{"compound": "free-standing (112) slab of tetragonal (P42/nmc) HfO2 with 8 cation layers", "system": "both surfaces with 2 × (2 F in place of one O) per 36 Å² cell each, indexed to a 3.6 Å × 3.6 Å × 5.2 Å cell", "method": "LDA on r2SCAN+rVV10 geometries", "remark": "not checked against measurements; it may have no barrier to the lower form; only metastable", "surface energy (mean of both faces, relative to the crystal and free HF and H2O at 0 K) [J/m²]": -0.49, "energy relative to the bulk monoclinic (P21/c) phase and free HF and H2O at 0 K [meV per cation]": -24.9, "energy change from the bare film (per O replaced by 2 F, taking up HF and giving off H2O, negative if favorable) [eV]": -2.728, "magnitude of the difference between its faces' vacuum levels [eV]": 0.03}
{"compound": "substrate-free Hf0.5Zr0.5O2 film 6 cation layers thick, cut parallel to the (100) plane of the monoclinic P21/c crystal", "system": "1×2 slab model, Hf and Zr on alternating atomic planes, nothing adsorbed", "method": "r2SCAN+rVV10", "remark": "not checked against measurements", "surface energy (mean of both faces) [J/m²]": 2.06, "energy relative to the bulk monoclinic (P21/c) phase [meV per cation]": 589.1, "magnitude of the difference between its faces' vacuum levels [eV]": 0.00}